Computed values

At the DFT-r2SCAN level, Mn5Ga2Al (space group P4/mmm) shows a D$_{calc}$ of 6.73 g/cm3, a formation energy ΔE$_{cp}$ relative to the most competing phases of 31 meV/atom, a cohesive energy of 3.37 eV per atom and a density of states at the Fermi level of 0.63 per eV per atom.

At the DFT-r2SCAN level, tetragonal LaRh$_4$Si$_4$ (space group I4/m, No. 87) shows a D$_{calc}$ of 7.17 g/cm3, a formation energy ΔE$_{cp}$ relative to the most competing phases of 195 meV/atom, a cohesive energy of 5.74 eV per atom and a density of states at the Fermi level of 0.50 per eV per atom.

According to DFT-r2SCAN, Ca3ScAlSb4 (space group Pnnm) has a D$_{calc}$ of 4.33 g/cm3, a formation energy ΔE$_{cp}$ relative to the most competing phases of 66 meV/atom and a cohesive energy of 3.65 eV per atom.

At the r2SCAN+rVV10 level, monoclinic Ge$_2$S$_5$ (space group C2, No. 5) (treated as non-magnetic) shows a D$_{calc}$ of 3.11 g/cm3 and a cohesive energy of 3.67 eV per atom.

At the DFT-r2SCAN level, monoclinic Au$_4$ZrO$_4$ (space group C2, No. 5) shows a D$_{calc}$ of 11.38 g/cm3, a formation energy ΔE$_{cp}$ relative to the most competing phases of 101 meV/atom, a cohesive energy of 4.62 eV per atom and a density of states at the Fermi level of 0.12 per eV per atom.

At the DFT-r2SCAN level, monoclinic TcAs$_4$ (space group Cc, No. 9) shows a D$_{calc}$ of 6.80 g/cm3, a formation energy ΔE$_{cp}$ relative to the most competing phases of -14 meV/atom and a cohesive energy of 3.73 eV per atom.

According to DFT-r2SCAN, Ca2La2O5 (space group C2/m) has a D$_{calc}$ of 5.03 g/cm3, a formation energy ΔE$_{cp}$ relative to the most competing phases of 100 meV/atom and a cohesive energy of 6.29 eV per atom.

According to DFT-r2SCAN, cubic Hf$_2$Ni$_6$Al$_5$ (space group Pm$\bar{3}$, No. 200) has a D$_{calc}$ of 8.11 g/cm3, a formation energy ΔE$_{cp}$ relative to the most competing phases of 38 meV/atom, a cohesive energy of 5.14 eV per atom and a density of states at the Fermi level of 0.46 per eV per atom.

At the r2SCAN+rVV10 level, trigonal Li$_5$MgSbTe$_2$ (space group P3m1, No. 156) shows a D$_{calc}$ of 3.45 g/cm3, a formation energy ΔE$_{cp}$ relative to the most competing phases of 13 meV/atom and a cohesive energy of 2.97 eV per atom.

According to r2SCAN+rVV10, orthorhombic TbTiVN$_4$ (space group Pna2$_1$, No. 33) has a D$_{calc}$ of 5.74 g/cm3 and a formation energy ΔE$_{cp}$ relative to the most competing phases of 24 meV/atom.

According to r2SCAN+rVV10, orthorhombic Zr$_2$PtSb$_4$ (space group Cmcm, No. 63) has a D$_{calc}$ of 9.03 g/cm3, a formation energy ΔE$_{cp}$ relative to the most competing phases of 100 meV/atom, a cohesive energy of 4.83 eV per atom and a density of states at the Fermi level of 0.43 per eV per atom.

At the DFT-r2SCAN level, orthorhombic LaYAl$_2$O$_6$ (space group Imm2, No. 44) shows a D$_{calc}$ of 5.94 g/cm3 and a cohesive energy of 6.83 eV per atom.

At the r2SCAN+U level, trigonal SrNiIrO$_6$ (space group P312, No. 149) shows a D$_{calc}$ of 6.13 g/cm3 and a formation energy ΔE$_{cp}$ relative to the most competing phases of 55 meV/atom.

According to DFT-r2SCAN, tetragonal Zr$_3$CoZn (space group P4/mmm, No. 123) has a D$_{calc}$ of 7.07 g/cm3, a formation energy ΔE$_{cp}$ relative to the most competing phases of 14 meV/atom, a cohesive energy of 4.90 eV per atom and a density of states at the Fermi level of 0.60 per eV per atom.

According to DFT-r2SCAN, monoclinic BaLa$_5$Ir$_3$ (space group C2/m, No. 12) has a D$_{calc}$ of 7.38 g/cm3, a formation energy ΔE$_{cp}$ relative to the most competing phases of 15 meV/atom, a cohesive energy of 5.42 eV per atom and a density of states at the Fermi level of 0.72 per eV per atom.

According to DFT-r2SCAN, monoclinic ScRh$_3$O$_6$ (space group Pc, No. 7) has a D$_{calc}$ of 7.17 g/cm3, a formation energy ΔE$_{cp}$ relative to the most competing phases of 39 meV/atom and a cohesive energy of 5.33 eV per atom.